First-principles data

When AgHg2GaS4 (I-4) is calculated with the RPA on formation and cohesion (on r²SCAN's orbitals), the ACFDT-RPA formation energy is -0.41 eV atom⁻¹ and the RPA atomization energy per atom is 2.56 eV atom⁻¹. When triclinic IrMn2 (P-1) is calculated with r²SCAN, the mass per unit volume is 12.01 g cm⁻³, the atomization energy per atom is 4.90 eV atom⁻¹ and the total DOS at the Fermi energy is 0.456 per eV per atom. When orthorhombic Fe4MgLi3As4 (Pmm2) is calculated with r²SCAN, the incompressibility is 63 GPa. When orthorhombic Ru2ZnO5 (Imm2) is calculated with r²SCAN, the largest atom-resolved magnetic moment is 0.93 Bohr magnetons, the μ_0M_s is 0.00 T, the absolute DOS spin polarization at E_F is 0.00 % and the E(lowest non-FM order) − E(FM) is -64 meV per magnetic atom. We ran r²SCAN on monoclinic Al3InO6 (P2_1/c) and found that its ΔH_f is -2.88 eV atom⁻¹. When tetragonal MnMg2 (P4/nmm) is calculated with r²SCAN, the calculated band gap E_g is 0.00 eV. When orthorhombic TiNiBaO4 (Pmc2_1) is calculated with r²SCAN+U, the mean atomic volume is 12.4 Å3/atom. When hexagonal MnSrSiO5 (P6_3/mmc) is calculated with r²SCAN+U, the ΔH_f is -2.67 eV atom⁻¹. When hexagonal FeZr2N (P6_3/mmc) is calculated with GGA-PBEsol, the largest atom-resolved magnetic moment is 1.23 Bohr magnetons, the μ_0M_s is 0.17 T, the absolute DOS spin polarization at E_F is 7 % and the E(lowest non-FM order) − E(FM) is 7 meV per magnetic atom. We ran r²SCAN+rVV10 on monoclinic AlInO3 (P2_1/c) and found that its ΔH_f is -2.54 eV atom⁻¹. When σ-dinickel diphosphate is calculated with r²SCAN+U, the calculated band gap E_g is 4.20 eV. We ran r²SCAN+rVV10 on the (10-10) face of trigonal Pa2BiS6 (P-3) and found that its IP is 4.98 eV.